{"formula": "Au₃CoNi₃", "sg": "Imm2, No. 44", "xc": "HSE06", "total magnetic moment per atom [Bohr magnetons per atom]": 0.69}
{"formula": "CsLi₂O₄RbSi", "sg": "P-1, No. 2", "xc": "PBEsol", "volume [Å³ per atom]": 14.7}
{"formula": "Fe₂MnPd", "sg": "Fm-3m, No. 225", "case": "at 5 gigapascals", "xc": "HSE06", "electronic density of states near the Fermi level (within about 0.2 eV) [states/eV per atom]": 0.480, "spin polarization ratio near the Fermi energy [%]": -52.52, "largest local spin magnetic moment μ_spin [μB]": 3.740}
{"formula": "Cu₂Ge₃SiSr₂", "sg": "Amm2, No. 38", "xc": "r2SCAN", "a-axis lattice constant [Å]": 4.103, "cell parameter along the b axis [Å]": 4.465, "c-axis lattice parameter [Å]": 17.77, "mass per unit volume [g cm⁻³]": 5.595, "nearest-neighbor distance averaged over all atoms [Å]": 2.634}
{"formula": "Co₂CrNPd", "sg": "P4/mmm, No. 123", "xc": "r2SCAN", "electronic density of states near the Fermi level (within about 0.2 eV) [states/eV per atom]": 0.748, "spin polarization ratio near the Fermi energy [%]": -15.32, "largest local spin magnetic moment μ_spin [μB]": 2.761}
{"formula": "C₂LaRu", "sg": "Cmcm, No. 63", "xc": "MS1", "remark": "doubtful: it includes the strain energy of another functional's geometry", "E_form [eV atom⁻¹]": -0.17}
{"formula": "Cd₃SeSnTe₃", "sg": "R3m, No. 160", "xc": "r2SCAN", "electronic density of states near the Fermi level (within about 0.2 eV) [states/eV per atom]": 0.145}
{"formula": "Be₄CdS₃Te₂", "sg": "Imm2, No. 44", "xc": "PET-OMAD-S (machine-learned potential)", "volume [Å³ per atom]": 19.0}
{"formula": "AmO2", "sg": "P42/mnm", "xc": "PBEsol+SOC", "remark": "doubtful", "electronic density of states near the Fermi level (within about 0.2 eV) [states/eV per atom]": 0.930}
{"formula": "Ge₄Se₅Sn", "sg": "C2/m, No. 12", "case": "uniaxial strain ε = -0.5% along [100]", "xc": "HSE06", "calculated energy gap [eV]": 0.00}
{"formula": "C₆H₁₀Cl₄N₄Pt", "sg": "P-1, No. 2", "case": "at 1 gigapascals", "xc": "r²SCAN+rVV10", "calculated minimum direct band gap [eV]": 2.707}
{"formula": "PdRh", "sg": "I4₁/amd, No. 141", "case": "uniaxial strain ε = +3% along [001]", "xc": "LDA", "calculated energy gap [eV]": 0.00}
{"formula": "Mo₂SSe₃", "sg": "Pmm2, No. 25", "xc": "r²SCAN+D3(BJ)", "volume [Å³ per atom]": 19.9}
{"formula": "Ag₂PbSSe₂", "sg": "Cmc2₁, No. 36", "xc": "PET-OMAD-S (machine-learned potential)", "bulk modulus K [GPa]": 49}
{"formula": "AlCrGaInO₆", "sg": "R3, No. 146", "case": "magnetic ordering: 120° spiral", "xc": "PBEsol+U", "total magnetic moment per atom [Bohr magnetons per atom]": 0.00}
{"formula": "HfRb₄Se₄", "sg": "I-42m, No. 121", "case": "+0.75% (001) biaxial strain", "xc": "MACE-MPA-0 (machine-learned potential)", "volume [Å³ per atom]": 51.0}